DFT results

- Fe2AlGe [Fm-3m], substitutional Si impurity at the Ge site (Si_Ge), 1 out of 8: r2SCAN (remark: doubtful) net spin magnetic moment per cell 2.347 μB
- LaFeIrSi2 [I-4m2]: r2SCAN+rVV10 density of states N(E) averaged over approximately EF ± 0.2 eV 0.497 states/eV per atom
- MgScPt4Si2 [Amm2]: PBEsol density of states N(E) averaged over approximately EF ± 0.4 eV 0.299 states/eV per atom
- CsZn2BO3Cl2 [R32]: PBEsol average electron effective mass 0.48 m₀
- Hg2SSe [I-42d], neutral Hg vacancy, 32-atom cell, from the pure elements: r2SCAN E_f 2.3 eV
- GeSi4 [I41/amd], substitutional P impurity at the Ge site (P_Ge), 1 out of 10: r2SCAN lattice parameter a 3.865 Å, c-axis lattice parameter 27.34 Å, ⟨dNN⟩ (dopant site, 4-fold coordination) 2.339 Å, ΔV/V (per-atom volumes) -0.764 %
- Rb2VMnF6 [Fm-3m]: HSE06 calculated largest gap near EF 3.614 eV, calculated occupied-unoccupied gap 3.614 eV, largest single-site spin moment (m_max) 4.639 μB
- ZrSn3S7Se [P1]: DD-RSH-CAM calculated largest gap near EF 1.044 eV, calculated occupied-unoccupied gap 1.044 eV